| compound | functional | remark | activation barrier from the adsorbed reactant [eV] |
|---|---|---|---|
| surface reaction CH2CHNH_ads → CH2CHN_ads + H_ads on NiAl(110), Al/Ni termination | r²SCAN+rVV10//rev-vdW-DF2 | the same calculation in rev-vdW-DF2 missed its lab check | 1.29 |